Computed values

| crystal | space group | functional | refractive index n (λ → ∞) | optical permittivity ε_opt | refractive index at 589 nm | double refraction at long wavelengths | birefringence (λ = 589 nm) | reciprocal dispersive power |
|---|---|---|---|---|---|---|---|---|
| BaSi(BO3)2 | R-3 | r2SCAN shifted to the HSE06 gap | 1.70 | 2.90 | 1.72 | 0.041 | 0.043 | 74 |
| KErO2 | R-3m | r2SCAN shifted to the HSE06 gap | 1.80 | 3.25 | 1.83 | 0.067 | 0.072 | 43 |